First-principles data

compound & symmetry & system & functional & remark & substitutional energy [eV] \\
\hline
Cr4GeC2P & P-6m2 & As on the P site (As_P), substitution level 1/4 & HSE06 hybrid DFT & doubtful: it includes the strain energy of another functional's geometry & 1.14 \\
WMoSe3Te & P-3m1 & I substituting for Te, 1 in 8 & PET-OMat-S+D3(BJ) (machine-learned potential) & - & 0.65 \\
K2BeO2 & P21/c & Cl on the O site (Cl_O) (next to 1 Be), substitution level 1/16 & PBEsol+D3 & doubtful: it includes the strain energy of another functional's geometry & 3.05 \\
HfMn & Fd-3m & Ti substituting for Hf, 1 in 12 & r2SCAN+rVV10 & doubtful: it includes the strain energy of another functional's geometry & -1.16 \\
β-HgS & - & Mn on the Hg site (Mn_Hg), substitution level 1/16 & r2SCAN+rVV10 & - & -1.78 \\
chalcopyrite BeGeAs2 & - & Te on the As site (Te_As), substitution level 1/20 & DFT (PBEsol) & - & 1.03 \\
Ag3AsO4 & P-43n & Pt substituting for Ag, 1 in 12 & DFT (PBEsol) & - & 1.04 \\
Mg3La2Zn3 & R3m & Al on the Zn site (Al_Zn) (site 1 of 3), substitution level 1/12 & r2SCAN meta-GGA & - & 0.21 \\
Mn & Fm-3m & substitutional Fe dopant (Fe_Mn), substitution level 1/27 & MACE-MPA-0 (machine-learned potential) & - & -0.03 \\
MgZnSSe & Cm & Al substituting for Zn (site 1 of 3), 1 in 9 & PET-OMat-S (machine-learned potential) & - & 0.22 \\
Ca3HfZr2N6 & C2/m & Ge on the N site (Ge_N) (next to 3 Ca, 2 Hf and 1 Zr), substitution level 1/18 & PET-OMat-S (machine-learned potential) & - & 5.84 \\
ZrPtIn5 & P4/mmm & Al on the In site (Al_In) (11-fold site), substitution level 1/20 & r2SCAN+SOC & - & -0.25 \\
Fe2CoGe & F-43m & Mg on the Co site (Mg_Co), substitution level 1/8 & DFT (PBEsol) & - & 1.44 \\
In2TeSe & P-6m2 & Zn on the In site (Zn_In) (next to 1 In and 3 Te), substitution level 1/16 & rev-vdW-DF2 & - & 0.36 \\
Fe11Si5 & Pm-3m & Ge on the Fe site (Ge_Fe) (next to 8 Fe), substitution level 1/22 & SevenNet-l3i5 (machine-learned potential) & - & 0.32 \\
Ba2GeAs2 & P21/c & Se on the As site (Se_As) (site 2 of 2), substitution level 1/16 & DFT (PBEsol) & - & -0.74 \\